DFT results

Task: estimate the a collision-limit estimate on ωB97M-V//PBE0-D3(BJ) result for the gas-phase reaction Ag(hfac)(PEt3) → Ag(hfac) + PEt3 (hfac: hexafluoroacetylacetonato) (remark: not checked against measurements).
Answer: log10 of an upper bound on the high-pressure rate constant in s⁻¹ (200 °C) -0.4, log10 of an upper bound on the high-pressure rate constant in s⁻¹ (300 °C) 3.0 and log10 of an upper bound on the high-pressure rate constant in s⁻¹ (400 °C) 5.4

Q: What does a collision-limit estimate on ωB97M-V//PBE0-D3(BJ) give for the gas-phase reaction Nb(NtBu)(NEtMe)3 → Nb(NtBu)(NEtMe)2 + NEtMe (remark: not checked against measurements)?
A: The log10 of an upper bound on the high-pressure rate constant in s⁻¹ (200 °C) is -17.5, the log10 of an upper bound on the high-pressure rate constant in s⁻¹ (300 °C) is -10.8 and the log10 of an upper bound on the high-pressure rate constant in s⁻¹ (400 °C) is -6.1.

Q: What does a collision-limit estimate on ωB97M(2)//PBE0-D3(BJ) give for the gas-phase reaction HfCl3(dmp) → HfCl3 + dmp (dmp: 3-dimethylaminopropyl) (remark: not checked against measurements)?
A: The log10 of an upper bound on the high-pressure rate constant in s⁻¹ (200 °C) is -24.1, the log10 of an upper bound on the high-pressure rate constant in s⁻¹ (300 °C) is -16.3 and the log10 of an upper bound on the high-pressure rate constant in s⁻¹ (400 °C) is -10.8.

Q: What does a collision-limit estimate on ωB97M(2)//PBE0-D3(BJ) give for the gas-phase reaction SiHMe3 → SiHMe2 + Me (remark: not checked against measurements)?
A: The log10 of an upper bound on the high-pressure rate constant in s⁻¹ (200 °C) is -23.9, the log10 of an upper bound on the high-pressure rate constant in s⁻¹ (300 °C) is -16.5 and the log10 of an upper bound on the high-pressure rate constant in s⁻¹ (400 °C) is -11.2.

Q: What does a collision-limit estimate on ωB97M(2)//PBE0-D3(BJ) give for the gas-phase reaction Co(CF3)(CO)4 → Co(CF3)(CO)3 + CO (remark: not checked against measurements; a ground state's spin is unsure)?
A: The log10 of an upper bound on the high-pressure rate constant in s⁻¹ (200 °C) is -0.8, the log10 of an upper bound on the high-pressure rate constant in s⁻¹ (300 °C) is 2.6 and the log10 of an upper bound on the high-pressure rate constant in s⁻¹ (400 °C) is 5.1.

Q: What does a collision-limit estimate on PBE0-D3(BJ) give for the gas-phase reaction BiEt → Bi + Et (remark: not checked against measurements)?
A: The log10 of an upper bound on the high-pressure rate constant in s⁻¹ (200 °C) is -0.1, the log10 of an upper bound on the high-pressure rate constant in s⁻¹ (300 °C) is 2.8 and the log10 of an upper bound on the high-pressure rate constant in s⁻¹ (400 °C) is 4.8.

Task: estimate the a collision-limit estimate on ωB97M(2)//PBE0-D3(BJ) result for the gas-phase reaction SeHCl → SeCl + H (remark: not checked against measurements).
Answer: log10 of an upper bound on the high-pressure rate constant in s⁻¹ (200 °C) -17.4, log10 of an upper bound on the high-pressure rate constant in s⁻¹ (300 °C) -11.6 and log10 of an upper bound on the high-pressure rate constant in s⁻¹ (400 °C) -7.5

Task: estimate the a collision-limit estimate on r2SCAN-D4//PBE0-D3(BJ) result for the gas-phase reaction HfF4(AsH3) → HfF4 + AsH3 (remark: not checked against measurements; at the collision or kT/h limit).
Answer: log10 of an upper bound on the high-pressure rate constant in s⁻¹ (200 °C) 13.0

Q: What does a collision-limit estimate on PBE0-D3(BJ) give for the gas-phase reaction GaH2(OiPr) → GaH2 + OiPr (remark: not checked against measurements)?
A: The log10 of an upper bound on the high-pressure rate constant in s⁻¹ (200 °C) is -23.4, the log10 of an upper bound on the high-pressure rate constant in s⁻¹ (300 °C) is -16.1 and the log10 of an upper bound on the high-pressure rate constant in s⁻¹ (400 °C) is -11.0.

Task: estimate the a collision-limit estimate on PBE0-D3(BJ) result for the gas-phase reaction AlCl2(dmae) → AlCl2 + dmae (dmae: 2-dimethylaminoethoxo) (remark: not checked against measurements).
Answer: log10 of an upper bound on the high-pressure rate constant in s⁻¹ (200 °C) -41.1, log10 of an upper bound on the high-pressure rate constant in s⁻¹ (300 °C) -30.3 and log10 of an upper bound on the high-pressure rate constant in s⁻¹ (400 °C) -22.7

Q: What does a collision-limit estimate on ωB97M-V//PBE0-D3(BJ) give for the gas-phase reaction InH2(OiPr) → InH(OiPr) + H (remark: not checked against measurements)?
A: The log10 of an upper bound on the high-pressure rate constant in s⁻¹ (200 °C) is -16.0, the log10 of an upper bound on the high-pressure rate constant in s⁻¹ (300 °C) is -10.4 and the log10 of an upper bound on the high-pressure rate constant in s⁻¹ (400 °C) is -6.4.

Q: What does a collision-limit estimate on PBE0-D3(BJ) give for the gas-phase reaction SiF3(NEt2) → SiF2(NEt2) + F (remark: not checked against measurements)?
A: The log10 of an upper bound on the high-pressure rate constant in s⁻¹ (200 °C) is -54.3, the log10 of an upper bound on the high-pressure rate constant in s⁻¹ (300 °C) is -41.8 and the log10 of an upper bound on the high-pressure rate constant in s⁻¹ (400 °C) is -33.0.

Task: estimate the a collision-limit estimate on ωB97M-V//PBE0-D3(BJ) result for the gas-phase reaction SiCl2(NH2)2 → SiCl2(NH2) + NH2 (remark: not checked against measurements).
Answer: log10 of an upper bound on the high-pressure rate constant in s⁻¹ (200 °C) -33.1, log10 of an upper bound on the high-pressure rate constant in s⁻¹ (300 °C) -24.1 and log10 of an upper bound on the high-pressure rate constant in s⁻¹ (400 °C) -17.7

Q: What does a collision-limit estimate on CCSD(T)//PBE0-D3(BJ) give for the gas-phase reaction WF5I → WF5 + I (remark: not checked against measurements)?
A: The log10 of an upper bound on the high-pressure rate constant in s⁻¹ (200 °C) is -0.7, the log10 of an upper bound on the high-pressure rate constant in s⁻¹ (300 °C) is 2.5 and the log10 of an upper bound on the high-pressure rate constant in s⁻¹ (400 °C) is 4.7.

Task: estimate the a collision-limit estimate on r2SCAN-D4//PBE0-D3(BJ) result for the gas-phase reaction MoBr2 → MoBr + Br (remark: not checked against measurements).
Answer: log10 of an upper bound on the high-pressure rate constant in s⁻¹ (200 °C) -20.3, log10 of an upper bound on the high-pressure rate constant in s⁻¹ (300 °C) -14.0 and log10 of an upper bound on the high-pressure rate constant in s⁻¹ (400 °C) -9.6

Q: What does a collision-limit estimate on ωB97M(2)//PBE0-D3(BJ) give for the gas-phase reaction Ta(nBu)Cl4 → TaCl4 + nBu (remark: not checked against measurements)?
A: The log10 of an upper bound on the high-pressure rate constant in s⁻¹ (200 °C) is -4.7, the log10 of an upper bound on the high-pressure rate constant in s⁻¹ (300 °C) is -0.3 and the log10 of an upper bound on the high-pressure rate constant in s⁻¹ (400 °C) is 2.8.